DFT results

Within PBEsol, IrRu2Ti3 (I4/mmm, tetragonal) is found to have a V/N of 14 Å³/atom.
WOBr4 (I4) (-2.25% biaxial strain in the (001) plane) was studied in B3PW91, where its calculated VBM–CBM gap equals 2.1 eV.